Compound, Symmetry, Theory, Result
hafnium oxysulfide (HfOS), "P2₁3, #198", r2SCAN+rVV10, cell volume per atom 15.1 A^3/atom
CeCdTl, "P6₃/mmc, #194", DFT-r2SCAN, magnetic moment per atom 0.00 μB/atom
NbSiO4, Pmmn, "a calculation of effective masses (r2SCAN on HSE06's structure, without spin-orbit coupling)", "electron DOS mass 1.66 m_0; m*_DOS,h 5.81 m_0; ⟨m_h*⟩ 2.08 m_0; smallest splitting between the lowest and next conduction bands near the conduction band minimum 0.33 eV; minimum directional electron effective mass 1.17 m_0; largest principal value of the conduction-band effective mass tensor 2.18 m_0"
Hf₇TiO₁₆, "P1, #1", r2SCANh, calculated VBM–CBM gap 4.43 eV